DFT results

rev-vdW-DF2//r²SCAN+rVV10 predicts that the reaction O-H* + MoO2Br2 → O-MoOBr2(OH)* on native-oxide model for ruthenium consisting of a disordered RuO2 layer on Ru(0001) with 3.8 OH per square nanometre (supercell area of 1.57 nm²) (remark: r2SCAN+rVV10 missed its lab check on barriers; a structure isn't fully relaxed; includes a change of the surface's moments; its electronic state is in doubt; one patch of a glass that a learned potential made; other bonds change too; the adsorbed molecule has a nearly broken bond) has an activation energy from the adsorbed state of 0.90 eV.
transition-state theory on r²SCAN+rVV10 predicts that bis(ethylcyclopentadienyl)ruthenium adsorbed on a full inhibitor layer of butanethiol (bound by BuSH → C4H9S* + ½ H2; 5.9 per nm²) on Cu (100), bare (supercell area 1.01 nm², p_gas = 10 Pa) (remark: not checked against measurements; crowded by its periodic images; with estimated vibrations) has a log10 of the fractional coverage of physisorbed or chemisorbed intact molecules in equilibrium with the gas at 250 °C, not counting reactions of -8.5.
r²SCAN+rVV10 predicts that the reaction Ru(C5H5)(CO)2* + H2 → RuH(CO)2* + CpH on a-Ta2O5, 4.7 OH·nm⁻², with O-Ru(C5H5)(CO)2* from CpRu(CO)2Et (O-H* + RuCpEt(CO)2 → O-Ru(C5H5)(CO)2* + C2H6) (supercell area of 1.27 nm²) (remark: not checked against measurements; one patch of a glass that a learned potential made; other bonds change too; the gaseous product is hardly bound there; the slab has a lower form) has an E(adsorbed products) − E(separated reactants) of 1.13 eV.
rev-vdW-DF2//r²SCAN+rVV10 gives the reaction MoCl5 → MoCl4* + Cl* at a full inhibitor layer of hexanethiol (bound by HexSH → C6H13S* + ½ H2; 5.9 per nm²) on Mo (110), bare (supercell area of 1.54 nm²) (remark: not checked against measurements; the inhibitors move aside, over an unknown barrier; the top may be a constrained point on the way into the layer) a TS energy relative to separated reactants of 1.60 eV.
transition-state theory on optB88-vdW//r²SCAN+rVV10 gives the reaction O-H* + Y(MeCp)3 → O-Y(MeCp)2* + MeCpH (Y(MeCp)3 = tris(methylcyclopentadienyl)yttrium) at a full inhibitor layer of (dimethylamino)trimethylsilane (bound by SiMe3(NMe2) + H* → SiC3H9* + C2H7N; 2.5 per nm²), less one molecule per cell, on amorphous HfO2 with 6.7 OH per nm² (1.19 nm² cell, gas at 10 Pa) (remark: not checked against measurements; one patch of a glass that a learned potential made; with estimated vibrations) an Arrhenius activation energy of the reaction from the adsorbed state at 250 °C of 1.09 eV, a base-10 logarithm of the unimolecular rate constant from the adsorbed state in s⁻¹ at 250 °C of 0.2, a log10 of the reverse rate constant in s⁻¹ at 250 °C of 7.0 and a log10 of the reaction probability at 250 °C of -6.0.
optB88-vdW//r²SCAN+rVV10 gives the reaction MoOCl4 → MoOCl3* + Cl* at a full inhibitor layer of butanethiol (bound by BuSH → C4H9S* + ½ H2; 6.1 per nm²) on bare W(110) (1.48 nm² cell) (remark: not checked against measurements; the inhibitors move aside, over an unknown barrier; the top may be a constrained point on the way into the layer) a TS energy relative to separated reactants of 0.99 eV.
optB88-vdW//r²SCAN+rVV10 predicts that the reaction [C6H5S]* + Mo(CO)6 → [C6H5S]Mo(CO)5* + CO at a full inhibitor layer of benzenethiol (bound by PhSH → C6H5S* + ½ H2; 2.8 per nm²) on bare TiN(100) (1.78 nm² cell) (remark: not checked against measurements; an unconfirmed saddle) has a TS energy relative to separated reactants of 0.49 eV.
transition-state theory on optB88-vdW//r²SCAN+rVV10 predicts that the reaction Ge-H* + MoO2Cl2 → Ge-MoO2Cl* + HCl on Ge(100)-2×1:H, with a single H on every dimer atom (supercell area 1.28 nm², p_gas = 10 Pa) (remark: r2SCAN+rVV10 missed its lab check on sticking probabilities; with estimated vibrations) has a base-10 logarithm of the unimolecular rate constant from the adsorbed state in s⁻¹ at 250 °C of 2.6.
rev-vdW-DF2//r²SCAN+rVV10 gives tetrakis(dimethylamido)hafnium adsorbed on a full inhibitor layer of acetic acid (bound by AcOH + OH* → C2H3O2* + H2O; 5.6 per nm²), less one molecule per cell, on Cu2O(100) with 5.6 bridging OH per nm² (a model of copper's native oxide) (1.43 nm² cell) (remark: not checked against measurements) an adsorption energy of the intact molecule, negative when bound of -0.39 eV.
transition-state theory on r²SCAN+rVV10 predicts that the reaction Hf(NMe2)4 → Hf(NMe2)3* + NMe2* (Hf(NMe2)4 = tetrakis(dimethylamido)hafnium) at a full inhibitor layer of butanethiol (bound by BuSH → C4H9S* + H*; 3.6 per nm²), less one molecule per cell, on clean (111) face of CoSi2 exposing a Si-Co-Si triple layer (supercell area 1.10 nm², p_gas = 10 Pa) (remark: not checked against measurements; an unconfirmed saddle; with estimated vibrations) has a log10 of the frequency factor for reaction of the adsorbed molecule in s⁻¹ at 250 °C of 7.4 and a base-10 logarithm of the unimolecular rate constant from the adsorbed state in s⁻¹ at 250 °C of -5.9.
transition-state theory on HSE06-D3(BJ)//r²SCAN+rVV10 predicts that the reaction O-H* + Ta(NtBu)(NMe2)3 → O-Ta(NtBu)(NMe2)2* + HNMe2 (Ta(NtBu)(NMe2)3 = (tert-butylimido)tris(dimethylamido)tantalum) at a full inhibitor layer of (dimethylamino)trimethylsilane (bound by SiMe3(NMe2) + H* → SiC3H9* + C2H7N; 2.8 per nm²) on OH-terminated amorphous SiO2 (4.1 OH nm⁻²) (supercell area 1.45 nm², p_gas = 10 Pa) (remark: not checked against measurements; from a constrained structure, not a true saddle; one patch of a glass that a learned potential made; the slab has a lower form; with estimated vibrations) has an Arrhenius activation energy of the reaction from the adsorbed state at 250 °C of 2.23 eV, a base-10 logarithm of the unimolecular rate constant from the adsorbed state in s⁻¹ at 250 °C of -9.7, a log10 of the reverse rate constant in s⁻¹ at 250 °C of 5.9 and a log10 of the reaction probability at 250 °C of -23.3.
transition-state theory on optB88-vdW//r²SCAN+rVV10 predicts that the reaction Hf(NMe2)4 → C8H23HfN4* + H* (by C-H scission; Hf(NMe2)4 = tetrakis(dimethylamido)hafnium) at a full inhibitor layer of p-toluidine (bound by toluidine → C7H8N* + ½ H2; 1.9 per nm²), less one molecule per cell, on Ru (0001), bare (supercell area 1.57 nm², p_gas = 10 Pa) (remark: not checked against measurements; with estimated vibrations) has an Arrhenius activation energy of the reaction from the adsorbed state at 250 °C of 0.33 eV, a base-10 logarithm of the unimolecular rate constant from the adsorbed state in s⁻¹ at 250 °C of 9.9, a log10 of the reverse rate constant in s⁻¹ at 250 °C of 5.8 and a log10 of the reaction probability at 250 °C of 0.0.